Within PBE0-D3(BJ), the gas-phase reaction Cr(acac)3 → Cr(acac)2 + acac (acac: acetylacetonato) is found to have a reactant Cr-O distance to the leaving group of 1.967 angstrom, a total Wiberg-Mayer bond order to the leaving ligand of 0.79, a q_Bader(LG), reactant (LG = leaving group) of -0.66 e and a ΔE_elec for dissociation into unrelaxed fragments of 485 kJ mol⁻¹.